formula & space group & system & functional & remark & hole effective mass (harmonic mean over directions) [mₑ] \\
\hline
LaOCl & P4/nmm & - & PBE & doubtful & 1.114 \\
monoclinic ordered InTe$_{0.5}$Se$_{0.5}$ & Cm & -1.6% uniaxial strain along [100] & PBE+D3(BJ) & doubtful: the gap is so narrow that the bands may be inverted & 0.111 \\
orthorhombic Li$_{3}$TaO$_{4}$ & Pmn2$_{1}$ & +1% uniaxial strain along [001] & r2SCAN & doubtful & 3.551 \\
rhombohedral ordered Sc$_{0.8}$In$_{0.2}$N & R$\bar{3}$m & - & LAK & - & 0.417 \\
Ga5AlP6 & P3m1 & +0.5% uniaxial strain along [1-100] & LDA & - & 0.246 \\
monoclinic Pb$_{4}$S$_{2}$SeTe & P2/m & -0.5% biaxial strain in the (001) plane & PBE & doubtful: the gap is so narrow that the bands may be inverted & 0.129 \\
Mg4Si3GeN8 & P1 & - & PBEsol & - & 1.553 \\
KS & P-62m & - & PBEsol+D3 & - & 1.880 \\
AlB3As4 & Amm2 & - & optB86b-vdW & doubtful & 0.641 \\
rhombohedral AgBiSeTe & R3m & - & revPBE+D3(BJ) & - & 0.256 \\
trigonal MgZnSSe & P3m1 & on the lattice of CdZnSSe & r2SCAN+rVV10 & - & 0.454 \\
Cs4HFBr2 & Cmmm & -1.2% biaxial strain in the (010) plane & PBE & doubtful & 6.150 \\